DFT results

At the DFT (r2SCAN) level, monoclinic Sn3TiS4TeSe3 (space group Cm, no. 8) shows a density of states N(E) averaged over approximately EF ± 0.4 eV of 0.198 states/eV per atom and an enthalpy of mixing ΔH_mix from the C2/m end members TiSn3S4Te4 and TiSn3S4Se4 of 2.893 meV per atom. At the r2SCAN+SOC level, Na substituting for Hf (site 3 of 4) in Hf4ZrTi2IrSi8 (space group Pm) (25% Na) shows a density of states N(E) averaged over approximately EF ± 0.4 eV of 0.363 states/eV per atom.